First-principles data

| formula | symmetry | case | functional | nearest-neighbour distance of Li in the bulk, charge state +1 [Å] | Löwdin charge of Li in the bulk, charge state +1 [e] |
|---|---|---|---|---|---|
| gallium arsenide | F-43m, cubic | Li interstitial at the As core of the perfect 60° dislocation, Burgers vector 1/2⟨110⟩, line along ⟨110⟩, glide plane (111), core structure: glide set, with a 5/7 ring and a single period, one defect per 16.0 Å of line | r2SCAN meta-GGA | 2.50 | 0.76 |
| indium phosphide | F-43m, cubic | Li_i at the 30° In-core Shockley partial, Burgers vector 1/6⟨112⟩, line along ⟨110⟩, glide plane (111), core structure: glide set, with its core atoms paired along the line, one defect per 16.7 Å of line | r2SCAN meta-GGA | 2.54 | 0.75 |